Calculated properties

With r2SCAN, we obtain for LaNi2Sn2 (space group P4/nmm, no. 129) a theoretical bandgap of 0.0 eV. With r2SCAN, we obtain for lithium molybdate (space group I-42d, no. 122) an E_f of -2.3 eV atom⁻¹. Experimentally, Li2MoO4 (R-3) has a formation enthalpy of -363.36 kcal/mol, or -2.251 eV/atom (298 K). Calculations on PaO(PO4) (space group C2/c, no. 15) with r2SCAN yield a mass per unit volume of 5.14 g/cm³, an E_hull (compound itself excluded from the hull) of -128 meV per atom and an E_coh of 6.58 eV atom⁻¹. With r2SCAN+rVV10, we obtain for sodium stannate (space group C2/m, no. 12) an E_f of -2.0 eV atom⁻¹. When Na2SnO3 (phase not stated) is measured, the formation enthalpy is -276 kcal/mol (298 K).